According to r2SCAN, interface sample 2 of amorphous Ni$_{0.50}$(Si,Ge)0.50 on Si$_{0.5}$Ge$_{0.5}$ with Ge replaced by Sb in layer 3 (site 4, 4-fold coordinated by Si) has a dopant-induced volume change of 7.83 Å³, a residual ΔE after dopant removal of -0.0028 eV and a magnitude of the volume change remaining once the dopant is removed of 0.049 Å³.

According to r2SCAN, substitutional Sn on Si site 11 (6 Ti and 2 Si neighbors) in the film of the amorphous Ti$_{0.62}$Si$_{0.38}$/Si contact (sample 2) has a dopant-induced volume change of 9.48 Å³, a residual ΔE after dopant removal of 0.00054 eV and a magnitude of the volume change remaining once the dopant is removed of 0.16 Å³.